Computed values

Formula & Symmetry & Case & Functional & Remark & Result & experimental value \\
\hline
Ag3Sn & - & (100) surface slab, around 7 Å in thickness & PBEsol & - & N(E) within ~0.2 eV of EF 0.324 states/eV per atom & - \\
InCu7O4 & C2/m & neutral Cu vacancy (site 3 of 4), 24-atom cell, from the pure elements & SevenNet-l3i5 (machine-learned potential) & doubtful: it relaxed to a cell whose proportions differ from the given one's by over 8% & formation enthalpy 0.5 eV & - \\
(010)-oriented YSc2In2N5 surface & Imm2 & d_slab = 6.9 Å & r2SCAN+rVV10 & - & E_vac − E_CBM 2.8 eV & - \\
Pt2AgZn & P4/mmm & gold at the silver position, 1 out of 8 & PET-MAD-S 1.6 (machine-learned potential) & - & substitution energy 0.1 eV & - \\
H4SnN2F2 & C2/m & sheet, 2 layers & vdW-DF-C09 & - & ionisation energy 6.1 eV & - \\
BiSb & R3m & (11-20) surface, 11.1 Å film & PBE & - & E_vac − E_CBM 4.3 eV & - \\
(110)-oriented ScTaGaAl surface & Pmm2 & d_slab = 7.1 Å & PBE & doubtful: the k-mesh, or the interpolation on it, may be too coarse & N(E) within ~0.2 eV of EF 0.927 states/eV per atom & - \\
(110)-oriented ZrCrRu2 surface & P4/mmm & d_slab = 4.5 Å & PBE & - & surface energy σ 1.9 J m-2 & - \\
(11-20)-oriented Ga2AlP2As surface & P3m1 & d_slab = 7.9 Å & LDA & doubtful: it includes the strain energy of another functional's geometry & surface energy σ 0.9 J m-2 & - \\
(001)-oriented rutile titanium dioxide surface & - & d_slab = 5.9 Å & PET-OMAD-S (machine-learned potential) & - & surface energy σ 1.1 J m-2 & TiO2 (rutile, P42/mnm): mean surface energy 2.2 J/m² (surface enthalpy) \\
Mg2CdZnS4 & P3m1 & - & PBE & without LO-TO splitting & highest optical phonon frequency at Γ 384 cm-1 & - \\
TiS2 (titanium disulfide) & P-3m1 & 2D slab, 2 layers thick & PBE+D3(BJ) & - & workfunction 5.8 eV & - \\